{"compound": "Nb2O5", "space_group": "Cmmm", "system": "+1.6% uniaxial strain along [100]", "method": "GGA-PBE", "uniaxial stress (tension positive) [GPa]": 3.466}
{"compound": "beta-germanium nitride", "system": "+0.8% uniaxial deformation along [0001]", "method": "DFT-LDA", "theoretical smallest direct gap [eV]": 1.811}